Computed values

4H-SiC, V_Si-N_C pair, 4H polytype, charge 0, spin 3/2, on the hexagonal site of C and the quasi-cubic site of Si, about Cs symmetry, nucleus: C with 3 Si at 1.84 Å, with the most spin, mean of 3 alike
functional: HSE06
remark: a state with opposed spins is lower; not HSE06's ground state
smallest-magnitude principal value of the ¹³C hyperfine tensor: 13.8 MHz
intermediate-magnitude principal value of the ¹³C hyperfine tensor: 14.0 MHz
principal ¹³C hyperfine coupling constant of largest magnitude: 77.8 MHz
part of the ¹³C hyperfine constant a_iso due to core-electron spin polarization: -24.4 MHz